Computed values

Formula	Space group	System	Functional	Remark	Result	experiment
oxygen-vacancy–sulfur complex near the interface of an amorphous HfO2 film on amorphous In3GaZn2O8	-	at a depth of 0.1 Å in amorphous HfO2 from interface 1	r2SCAN	one site in one model; the glass itself may hold the carrier; includes a wider rearrangement of the stack; the same calculation in HSE06 missed its lab check	defect level (+4/+2) above EV of a-In3GaZn2O8 0.57 eV; defect level (+2/0) above EV of a-In3GaZn2O8 0.69 eV	-
asymmetric 34.3° tilt grain boundary about [110], (-6 6 5)/(1 -1 -3) in bcc Mo	-	-	PBEsol + Landauer transport	the same calculation in r2SCAN missed its lab check	specific resistance (resistance × area) 0.945 fΩ m²; electron reflection coefficient R (mean), (-6 6 5) side incidence 53.9 %; electron reflection coefficient R (mean), (1 -1 -3) side incidence 54.8 %; G/A (Landauer) 0.5751 ×10¹⁵ S/m²	-
silicon	-	copper substitutional (Cu_{Si}), lowest-energy structure taken separately for each charge	DD-r²SCAN	the spin is unsure	(2-/-) double acceptor level above the valence band 0.93 eV; rate of change with pressure of ET − EV for the (-1/-2) level 3 meV/GPa; pressure dependence of the (-1/-2) level depth below EC, d(EC − ET)/dP -20 meV/GPa	Si (Fd-3m): defect level below the conduction band 0.16 eV (for Cu, double acceptor, substitutional)
reduced-density amorphous InGaZnO4 (ρ = 4.75 g cm⁻³)	-	H atom (neighbours Zn at 1.74 Å (which has 3 O); nearest O at 2.33 and 2.54 Å) with the most spin in its sphere at interstitial H (charge 0; as H on metal; nearest metals Zn at 1.7 Å, In at 2.6 Å, In at 2.8 Å, In at 3.0 Å and Ga at 3.2 Å)	r2SCAN	a learned potential made the glass; the structure isn't a minimum in HSE06; this form is never the stable one in HSE06	Ns↑ − Ns↓ in the atom's PAW sphere 0.262 electrons	-
Si_Hf–V_O complex at the 180° (010) domain wall in orthorhombic Pca2_1 Hf0.5Zr0.5O2	-	tetragonal pattern: kept, polar layers: in register, cation order: alternating planes along c, defect charge: 0, positions in nonpolar parent cell: (0, 0, 0) and (0.25, -0.25, 0.25), O site coordination: 3, wall area per defect: 53 Å², wall motion path: O stays in its cation tetrahedron	r²SCAN on r²SCAN+rVV10 geometries	not checked against measurements; the defect partly reverses its neighbours; the wall slides freely from some places; only estimated from the clean wall's barrier	overall activation energy for the domain wall to cross the defect, easier direction 1.174 eV; highest overall energy barrier for domain-wall motion past the defect in the harder direction 1.294 eV	-
anatase TiO2 supercell of 16 formula units with 1 O replaced by N and 1 H added interstitially	-	zero-stress geometry in Pm, lowest-energy atomic arrangement found, directions of the perfect anatase cell, taking a ≤ b	PBEsol	the same calculation in PBEsol on the r2SCAN+rVV10 structure missed its lab check	optical dielectric constant ε_opt (E ∥ a) 6.89; electronic dielectric constant ε∞ along b 6.98; ε∞ along c 6.31	-
wurtzite Al0.67Sc0.33N with Si on 12.5% of the cation sites and compensating vacancies on 4.17% of the cation sites	-	stress-free, one quasi-random Al24Sc16Si6N48 cell, uniform polarization reversal through the layered hexagonal structure	r²SCAN+rVV10	this method missed its lab check; real films switch at far lower fields	intrinsic coercive field from max. dE/dP along the path, forward switching 17.0 MV/cm; intrinsic coercive field from the maximum slope of the switching path, backward 16.9 MV/cm	-
aqueous cleavage of the Si-H bond of Si(OSiH3)(SiH3)2-H (a cluster model of silicon's native oxide) by F⁻	-	with 3 extra explicit water molecules and 1 M etchant, via an associative route	ωB97M-V/C-PCM//B3LYP-D4	this method missed its lab check; the change with temperature is unreliable	per-bond log10 TST rate (rate in s⁻¹) for 1 M etchant at T = 80 °C -2.0	-
polar orthorhombic (Pca21) Hf0.5Zr0.5O2 with Ca on 3.12% of the cation sites and compensating vacancies on 1.56% of the O sites	-	+2% biaxially strained (111) film, disorder represented by a single Zr16Hf15CaO63 SQS, concerted polarization flip, polar and spacer layers exchanging roles	r²SCAN+rVV10	-	mean anion displacement relative to the cations 0.501 Å; average dynamical charge per anion along the switching path -1.96 e	-
gas-phase dissociative electron attachment e⁻ + MoO2Cl(NEtMe) → MoO2(NEtMe) + Cl⁻	-	-	r²SCAN-D4//ωB97X-D3(BJ)	not checked against measurements	thermodynamic energy threshold E_thr at 0 K 0.89 eV	-
the gas-phase reaction Al(CH3CH(CH2)CH3)2F → AlF + CH3CH(CH3)CH2CH2CH(CH3)CH3	-	-	ωB97M(2)//PBE0-D3(BJ)	not checked against measurements	ΔH_298K of reaction 70.8 kJ/mol	-
zincblende AlN with 18.8% Zr and 6.25% charge-compensating vacancies on the cation sublattice	-	unstressed, disorder represented by a single Al36Zr9N48 quasirandom cell	r²SCAN+rVV10	-	cell volume normalized per cation site 22.36 Å^3	-
gallium arsenide	-	lithium on the gallium site (Li_{Ga}), charge state -2	PBEsol	from a small supercell, whose images affect the defect strongly	nearest-neighbor Li–As distance (4 As atoms) 2.40 Å; Li–As bond-stretching force constant (4 nearest As neighbours) 3.5 eV/Å²	-
amorphous In-Ga-Zn oxide (In:Ga:Zn = 2:1:2)	-	In atom (bonded to 6 O at 2.17 to 2.38 Å), defect-free, quenched sample 1	LAK on r²SCAN geometries	such values missed their lab check, which had only other elements; a learned potential made the glass	C_Q(¹¹⁵In) 178 MHz	-
the third transition state in the aqueous cleavage of the Si-N bond of Si(SiH3)(NH2)2-NHSiH3 (a cluster model of silicon-rich nitride) by acid hydrolysis with H3O⁺	-	3 further explicit waters, etchant at 1 mol/L, associative path; at this point: H transfer	ωB97M-V/SMD//B3LYP-D4	-	Wiberg bond order (WBO) of the silicon–nitrogen bond to the leaving group 0.65; intrinsic atomic orbital (IAO) charge on the Si center 1.36 e; intrinsic atomic orbital (IAO) charge of the departing nitrogen -1.06 e	-
rearranged form of amorphous HfO2 with F, after replacing 2.5 O per nm² by 2 F each	-	reaction O(surface) + 2 HF(g) → 2 F(surface) + H2O(g), 1.20 nm² cell	RPBE//r²SCAN+rVV10	not checked against measurements; a rebuilt layer, which a real surface needn't reach; one patch of a glass that a learned potential made; the slab may be too thin	average ΔE of reaction over the coverage range from zero to the present coverage -1.30 eV; average reaction energy from 1.7 per nm² to this coverage -2.16 eV	-
cristobalite-like germanium diselenide	I-42d	phosphorus on the germanium site (P_{Ge})	r²SCAN+rVV10 with HSE06 band edges	such peaks were too low in GaN; this method missed its lab check on levels	PL peak position for radiative hole capture by the -1 charge state 0.91 eV	-
the gas-phase dissociative ionization e⁻ + TaCl3(OEt) → TaCl3⁺ + OEt + 2 e⁻	-	-	ωB97M-V//ωB97X-D3(BJ)	not checked against measurements; a structure keeps a stray imaginary mode	thermodynamic energy threshold E_thr at 0 K 12.11 eV	-
SiF3CH3(a) → CH3(a) + SiF3(a) on the Si-terminated (111) surface of TiSi2 with the C54 structure	-	-	RPBE//rev-vdW-DF2	the reactant is unbound in this method, so this means little	reaction barrier measured from the adsorbed reactant 1.88 eV	-
disilicon dinitride oxide	-	recoiling O atom, sinoite phase, lattice parameters c < b < a, knock-on atom bound to 2 Si, supercell of 200 atoms at 0 K, launched with 20.6 eV roughly 3° off the stretching direction of one of its bonds, 29° from head-on toward a bonded neighbour, 99° from the c axis, N atom 2.7 Å ahead and 0.5 Å off the launch line, single run	HSE06 on r²SCAN geometries	not checked against measurements	excess energy of the relaxed damaged cell over the undamaged cell 8.52 eV	-
dissociation of adsorbed SiFI into adsorbed SiI and adsorbed F on the Ru/Si-terminated (110) surface of CsCl-type RuSi	-	-	RPBE//rev-vdW-DF2	-	reaction barrier measured from the adsorbed reactant 0.70 eV	-
Ru(cyclo[C(C(CH3)2)CHCHC(CH3)CHCH])(tmm) adsorbed on Ru(0001)	-	tmm: trimethylenemethane	rev-vdW-DF2	-	shortest ruthenium-ruthenium bond from adsorbate to surface 2.35 Å; nearest-neighbour C_ads–Ru_surf distance 2.17 Å; longest intra-adsorbate Ru-C bond length 2.25 Å; r(Ru–H) within the adsorbate 1.88 Å; r(C–H) within the adsorbate 1.17 Å; length of the longest C-C bond within the adsorbed species 1.53 Å	-
(110) SrTiO3/BaZrO3 perovskite SL	-	stress-free P2 phase, 2 cation planes alternating with 2, pseudocubic frame with a ≤ b	PBEsol on r²SCAN+rVV10 geometries	not checked against measurements; its symmetry isn't settled	mean Born dynamical charge of strontium in the a direction 2.53 e; mean Sr BEC along b 2.55 e; average dynamical effective charge of strontium in the c direction 2.60 e; mean Born dynamical charge of barium in the a direction 2.72 e; mean Ba BEC along b 2.75 e; average dynamical effective charge of barium in the c direction 2.81 e	-
amorphous SiO2 with 4.1 OH/nm²	-	reaction O-H* + Si(nPr)(OMe)3 → O-Si(nPr)(OMe)2* + MeOH (Si(nPr)(OMe)3 = trimethoxy(propyl)silane), in-plane cell area 1.45 nm², pressure of the gas 10 Pa	transition-state theory on ωB97M-V//r²SCAN+rVV10	r2SCAN+rVV10 missed its lab check on sticking probabilities; one patch of a glass that a learned potential made; the slab has a lower form	kB T² d ln k/dT for the reaction from the adsorbed state at 250 °C 1.39 eV; log10 of the first-order rate constant for reaction of the adsorbed species, in s⁻¹, at 250 °C -1.5; common logarithm of the rate coefficient for the reverse process (per second) at 250 °C -0.2; log10 of the reaction probability per impingement at T = 250 °C -8.9	-